Computed values

- hydroxyl-covered monoclinic HfO$_{2}$(-111) with OH densities of 2.3 nm⁻² (terminal) and 2.3 nm⁻² (bridging), surface Hf atom (bonded to 5 O, and to F of the adsorbate; 2.0 Å below the adsorbate-free surface's top heavy atom) beside reacted NF3 (split into FN (on O) and 2 × F (on Hf)), adsorption density 0.76 nm⁻²: r²SCAN on r²SCAN+rVV10 geometries (remark: other products may be lower) ground-state q$_{Bader}$(Hf) 2.62 e, Bader charge of Hf with the core hole (hole charge included) 2.77 e